Calculated properties

Ag2MnCr2S6 (C2/m)
functional: PBEsol+DMFT
largest lasting moment of a d shell in the paramagnet: 3.258 μB
largest instantaneous moment of a d shell: 3.467 μB